## HfO2 [Pca21], F on O's site, on the O site with 3 Hf neighbours at a mean 2.10 Å, net spin 1 μB at charge 0 and 0 μB at charge -1, in a metastable form at charge 0
DD-r²SCAN results
remark: one charge is never the lowest (negative U); such values missed their lab check
emission width at 0 K (hole capture at charge -1): 0.48 eV

## non-crystalline InGaZnO₄ formed by cooling at 3 kelvin per picosecond, H atom (neighbours In at 1.80 Å (which has 5 O), Zn at 1.94 Å (4 O), Zn at 2.12 Å (4 O); nearest O at 2.17 and 2.44 Å) at interstitial H (charge -1; as H on metal; nearest metals In at 1.8 Å, Zn at 1.9 Å, Zn at 2.1 Å, Zn at 2.3 Å and In at 3.2 Å)
HSE06 on r²SCAN geometries results
remark: such values missed their lab check, which had only other elements; a learned potential made the glass; usually not the lowest form at this charge; includes a lasting rearrangement of the glass; the sign means little, as η is near 1
quadrupole coupling C_Q of ²H: 0.035 MHz
field-gradient asymmetry η: 0.92

## NHNH(ads) → 2 NH(ads) on TiN(100) with N/Ti termination
optB88-vdW//rev-vdW-DF2 results
remark: the same calculation in rev-vdW-DF2 missed its lab check
activation barrier from the adsorbed reactant: 1.48 eV
energy of the transition state relative to the gas-phase reactant: -0.64 eV

## reactant complex of the gas-phase reaction Ru(tmm)(CO)2 + HOSiH2OSiH2OH → RuH(OSiH2OSiH2OH)(tmm)(CO)2, singlet; second reactant: a molecular model of a pair of neighbouring silanols; surface modeled: silica; tmm: trimethylenemethane
ωB97X-D3(BJ) results
entropy at 298 K and 1 bar relative to the separated reactants: -198.0 J/(mol K)
Ru-Si distance (additional bond between the two reactants): 2.43 Å
Ru-Si Mayer bond order (additional bond between the two reactants): 0.63
Ru-H distance (additional bond between the two reactants): 1.64 Å
Ru-H Mayer bond order (additional bond between the two reactants): 0.50
C-Si distance (additional bond between the two reactants): 2.86 Å

## HF₂⁻-induced splitting of Ge(OH)₃-OGe(OH)₃ (GeO₂ model cluster) at its Ge–O bond under aqueous conditions, 3 additional explicit water molecules, 1 M etchant, associative mechanism
r²SCAN-D4/SMD//B3LYP-D4 results
remark: this method missed its lab check; the change with temperature is unreliable
log10 of the Eyring rate per bond in s⁻¹ (80 °C, 1 mol/L of etchant): 9.9

## glassy SiO₂, reaction Si-O + H2S → Si-SH + H-O of one molecule with one Si-O bond, one bond chosen as representative, 1.62 Å long, coordination 4 O at the attacked Si and 2 Si at the leaving O, angle at that O 128°
r²SCAN on r²SCAN+rVV10 geometries results
remark: the same calculation in r2SCAN+rVV10 missed its lab check on reaction energies; a learned potential made the glass
reaction energy (from the free gas and the empty glass, negative if favourable): 1.72 eV

## wurtzite GaN with Mg on 4.17% of the cation sites and Hf on 4.17% of the cation sites, stress-free, one quasi-random Ga44Mg2Hf2N48 cell, lowest unconstrained path found for polarization reversal in 48 formula units
r²SCAN+rVV10 results
volume per cation site (at the transition state): 23.58 Å³
c/a ratio (at the transition state): 1.639
calculated band gap (at the transition state): 2.14 eV

## gas-phase protolysis Ir(EtCp)(cod) + N2H4 → Ir(NH2NH)(cod) + EtCpH, EtCpH: 1-ethylcyclopentadiene, cod: 1,5-cyclooctadiene
transition-state theory with Eckart tunneling on ωB97M-V//ωB97X-D3(BJ) results
remark: this method missed its lab check on rates
log10 of the reaction probability per collision (100 °C, high-pressure limit): -25.4
log10 of the reaction probability per collision (200 °C, high-pressure limit): -21.2
log10 of the reaction probability per collision (300 °C, high-pressure limit): -18.5
log10 of the reaction probability per collision (400 °C, high-pressure limit): -16.5

## anatase TiO2 [I41/amd], Mg on Ti's site, with the pure elements as reservoirs
r²SCAN with HSE06 band edges results
remark: not checked against measurements
formation energy with Fermi level in mid gap: 4.50 eV
most stable charge with Fermi level in mid gap: -2 e

## cyclo[CCH(O)CHCHCH] adsorbed on Ru(10-15)
rev-vdW-DF2 results
remark: this method missed its lab check
formation energy (against H2O(g), CH4(g) and H2(g)): 4.49 eV

## Si(100)-(2×1), with one Cl on each dimer atom, etch step (*O)(*Si)(*SiCl)SiCl + HCl(g) → (*O)(*SiCl)SiCl2 + *SiH (HCl breaking the Si-Si back bond; O inserted in one of its back bonds), 1.18 nm² cell
HSE06-D3(BJ)//r²SCAN+rVV10 results
remark: not checked against measurements
adsorption energy before reaction (negative if bound): -0.16 eV
reaction energy (from the separated reactants to the product): -0.50 eV

## monoclinic (P21/c) HfO2 with Ba on 6.25% of the cation sites and compensating vacancies on 3.12% of the O sites, clamped to the polar phase's (001) plane at +2% biaxial strain, in its own lowest orientation, one quasi-random Hf30Ba2O62 cell
DFT-PBEsol results
remark: not checked against measurements
mean static permittivity (at fixed strain): 19.4
static permittivity normal to the film (at fixed strain, with its long axis in the film's plane and its twofold axis in the film's plane): 22.3
mean optical permittivity: 4.88
lowest principal static permittivity (at fixed strain): 16.5
middle principal static permittivity (at fixed strain): 19.2
highest principal static permittivity (at fixed strain): 22.5

## NTa [P6̄2m], V_N–H complex
RPBE on rescaled r²SCAN geometries results
remark: not checked against measurements
log10 of the vacancies per host atom needed to trap half of the H (100 °C): -11.3
log10 of the vacancies per host atom needed to trap half of the H (400 °C): -6.7
log10 of the vacancies per host atom needed to trap half of the H (800 °C): -4.5

## pair of neutral Se and Cd atoms in vacuum, lowest-lying state found, measured from the free-atom dissociation limit
scalar-relativistic Hartree-Fock results
remark: not checked against measurements
interaction energy (2.2 Å apart): 0.462 eV
interaction energy (2.4 Å apart): -0.276 eV

## Hf₀.₅Zr₀.₅O₂ (Pca2₁), film orientation (111), biaxial strain +2%, one Hf₁₆Zr₁₆O₆₄ SQS, switching path: uniform, polar ↔ spacer layer swap
DFT (r2SCAN) results
remark: not checked against measurements
spontaneous polarization (half the charge switched along c): 46.0 μC/cm²

## hydroxylated m-ZrO₂(1̄11) with 4.5 × 10¹⁴ bridging OH/cm², reaction O-H* + Ru(tmm)(CO)3 → O-Ru(CO)3(tmm·H)* (Ru(tmm)(CO)3 = tricarbonyl(trimethylenemethane)ruthenium) at a full inhibitor layer of butylphosphonic acid (bound by BuPO3H2 + OH* → PC4H10O3* + H2O; 4.5 per nm²), 1.33 nm² slab cell, gas phase at 10 Pa
transition-state theory on HSE06-D3(BJ)//r²SCAN+rVV10 results
remark: not checked against measurements; a structure isn't fully relaxed; from a constrained structure, not a true saddle; other bonds change too; the final products' energy is unknown; the reference layer relaxed to a lower form; with estimated vibrations
log10 of the net rate per site in s⁻¹, ignoring competing reactions (150 °C): -80.7
log10 of the net rate per site in s⁻¹, ignoring competing reactions (250 °C): -65.3
log10 of the net rate per site in s⁻¹, ignoring competing reactions (350 °C): -54.9